Calculated properties

crystal, space group, system, functional, cell length a [Å], c [Å], average distance from the dopant site to its 6 nearest neighbors [Å], volume change per atom [%]
InGaZnO4, R3m, "Sc substituting for In, 1 in 4", r2SCAN meta-GGA, 3.311, 25.76, 2.150, -0.690